Computed values

## orthorhombic SnHfSi2O8 [Cmmm]
PET-OMat-S (machine-learned potential) results
shear modulus (Hill average): 124.6 GPa
Young's modulus (Hill average): 316.4 GPa
Poisson's ratio (Hill average): 0.270
longitudinal speed of sound in a polycrystal: 7.809 km/s
transverse speed of sound in a polycrystal: 4.386 km/s
elastic Debye temperature: 668.2 K

## cubic ZrMoZn4 [F-43m]
SevenNet-0 (machine-learned potential) results
shear modulus (Hill average): 37.95 GPa
Young's modulus (Hill average): 103.7 GPa
elastic constant C11: 173.4 GPa
elastic constant C12: 107.3 GPa
elastic constant C44: 41.59 GPa
Poisson's ratio (Hill average): 0.366